With HSE06, we obtain for interstitial Cl in amorphous In-Ga oxide (In:Ga = 1:1) (at a site where it rests at charge -1 as a chloride ion, with Cl bonded to In at 2.43 Å, In at 2.95 Å, Fermi level at the conduction band minimum, against ½Cl2) (remark: a learned potential made the glass; not checked against measurements; one site in one model) an energy of formation for charge state -1 of -0.64 eV.
Calculations on As on Ga's site in zinc-blende GaP (F-43m) (in its lowest form at each charge) with HSE06 (remark: the same atoms are lower as another defect; not checked against measurements) yield an isotropic elastic dipole in charge state +2 with the Fermi level at the VBM (positive for lattice expansion) of 2.3 eV.
With HSE06, we obtain for Ir on Ti's site in rhombohedral BaTiO3 (R3m) (remark: a charge may not be stable) a free-to-bound emission linewidth at 300 K (electron capture in charge state 0) of 0.64 eV.
Calculations on polar orthorhombic (Pca21) Hf0.5Zr0.5O2 with Gd on 12.5% of the cation sites and compensating vacancies on 3.12% of the O sites (clamped to the polar phase's (001) plane at 0% biaxial strain, in its own lowest orientation, one quasi-random Hf14Zr14Gd4O62 cell) with LDA (remark: not checked against measurements) yield an energy referenced to the polar Pca21 film of 0.0 meV per formula unit.
With PBE0-D3(BJ)/SMD//B3LYP-D4, we obtain for the aqueous cleavage of the Si-Si bond of Si(OH)F-Si on an edge of a ten-atom cage cut from silicon and capped with H, as on a (100) face (a cluster model of silicon) by OH⁻ with N(CH3)4⁺ (3 further explicit waters, etchant at 1 mol/L, its parts already together, associative path) (remark: this method missed its lab check) a Gibbs free energy change from the separated reactants to the product complex at 25 °C of -100.7 kJ/mol.
With PBEsol ΔSCF on HSE06 geometries, we obtain for an Al atom (bonded to 4 O at 1.73 to 1.81 Å; 2.1 Å from the defect's centre; 4.0 Å into the amorphous Al2O3 from the interface) at an O vacancy (charge +2; 4.4 Å into the amorphous Al2O3 from the interface) in a stack of a-Al₂O₃/(2̄01) β-Ga₂O₃ heterostructure (remark: atoms' shifts narrowly missed their lab check; one small model of the interface; the glass has partly ordered; the frozen core made Al's shifts 12% off in test molecules) a ΔBE(Al 2p) vs. the interior mean of defect-free amorphous Al₂O₃ of 1.30 eV, an initial-state (IS) core-level shift ΔE_IS of Al 2p, with the mean binding energy inside the defect-free amorphous Al₂O₃ taken as zero of 1.33 eV and a core-hole screening part of the aluminum 2p XPS peak shift from the mean position inside the defect-free amorphous Al₂O₃ layer of -0.03 eV.
With r2SCAN+rVV10, we obtain for ZrO₂ in the monoclinic P21/c phase, Sc substituting on 6.25% of cation sites and H on 3.12% of anion sites (zero pressure, one Zr₃₀Sc₂O₆₂H₂ SQS) an average Born effective charge of Sc of 3.92 e, an average Born effective charge of Zr of 5.26 e, an average Born effective charge of O of -2.64 e and an average Born effective charge of H of -0.92 e.
Calculations on an O atom (bonded to 1 In and 3 Zn; 3.17 Å from the defect) at interstitial H (charge -1; as H on metal; nearest metals Zn at 1.7 Å, Zn at 1.8 Å, Zn at 2.9 Å, Zn at 2.9 Å and In at 3.1 Å) in non-crystalline In–Ga–Zn oxide with [In]:[Ga]:[Zn] = 5:1:6 with LAK on r2SCAN geometries (remark: such values missed their lab check; a learned potential made the glass; usually not the lowest form at this charge) yield a C_Q(¹⁷O) of 2.33 MHz.